| Formula | Symmetry | System | Functional | Remark | Result |
|---|---|---|---|---|---|
| cubic AlNi | Pm-3m | atomic Cl_ads on the (110) face, unreconstructed, with the step along [1-11], on the vicinal (5 4 -1) surface with terraces 10.5 Å wide, one Cl per 9.9 Å of step, with Cl in the terrace's middle, bonded to 1 Al of the terrace and 2 Ni of the terrace | DFT-PBEsol | not checked against measurements | E − E_terrace,min, lowest of 2 distinct values 0.00 eV; energy relative to the best terrace site, higher of 2 distinct values 0.03 eV |
| cubic Cu | Fm-3m | atomic Br_ads on the (111) face, unreconstructed, with the B step (close-packed, with a triangular microfacet), on the vicinal (332) surface with terraces 11.7 Å wide, one Br per 7.6 Å of step, with Br at the step, in an fcc hollow, bonded to 2 Cu of the step's edge and 1 Cu of the terrace | DFT-PBEsol | not checked against measurements | energy relative to the most stable terrace site -0.25 eV |
| hexagonal Ru | P6₃/mmc | atomic Br_ads on the (0001) face, unreconstructed, with the B step (close-packed, with a triangular microfacet), on the vicinal (01-19) surface with terraces 10.5 Å wide on average, between A and B steps in turn, one Br per 8.1 Å of step, with Br in the terrace's middle, in an hcp hollow, bonded to 3 Ru of the terrace | r²SCAN+rVV10 on rescaled PBEsol geometries | not checked against measurements | energy relative to the most stable terrace site 0.07 eV |